Calculated properties

DFT (r2SCAN) predicts that orthorhombic Ni3Sn2(0 1 1) surface (Pnma) (spin-restricted) has an electron work function of 4.58 eV. DFT (r2SCAN) predicts that triclinic Hf3SnO8 (P1) (temperature: 300, grain: 20) has a lattice thermal conductivity along the most conductive direction at room temperature (BTE, r2SCAN) of 7.65 W/m·K, an isotopically pure average lattice thermal conductivity at room temperature (r2SCAN, BTE) of 6.90 W/m·K, a Γ_4ph/Γ_total of heat-carrying phonons at room temperature (r2SCAN, BTE) of 4.6 %, a phonon MFP at 50% of cumulative κL at room temperature from the Boltzmann transport equation with r2SCAN of 44.8 nm, a lattice contribution to the thermal conductivity along a at room temperature (Boltzmann transport, r2SCAN functional) of 7.43 W/m·K and a κL along b at room temperature (r2SCAN, phonon BTE) of 7.34 W/m·K. DFT (r2SCAN) gives NaY2RuO6 (P21/c) a highest magnetic moment on any atom of 1.59 μ_B, a saturation magnetization of 0.00 T and an energy change from FM to the most stable non-FM ordering of -13 meV per magnetic atom. DFT (r2SCAN) predicts that orthorhombic copper zinc silicon selenide has a lattice contribution to the thermal conductivity along a at room temperature (Boltzmann transport, r2SCAN functional) of 4.99 W/m·K, a κL along b at room temperature (r2SCAN, phonon BTE) of 4.36 W/m·K, a κL,c(300 K) from DFT (r2SCAN) + phonon BTE of 5.44 W/m·K, a phonon MFP at 50% of cumulative κL at room temperature from the Boltzmann transport equation with r2SCAN of 167.7 nm, an isotopically pure average lattice thermal conductivity at room temperature (r2SCAN, BTE) of 4.98 W/m·K and a Γ_4ph/Γ_total of heat-carrying phonons at room temperature (r2SCAN, BTE) of 12.0 %.